Calculated properties

We ran r2SCAN on Ti₂ZrCN₂ (I4/mmm) and found that its average volume per atom is 10.8 Å3/atom.
When intermetallic RuFe₆ (C2/m) (+3% uniaxial strain along [010]) is calculated with PBEsol, the average volume per atom is 11.6 Å3/atom.
We ran PBEsol on In2BiBr (Imm2) and found that its average volume per atom is 30.1 Å3/atom.
When NbMoN2 (P-3m1) (-1% uniaxial strain along [0001]) is calculated with LDA, the average volume per atom is 10.0 Å3/atom.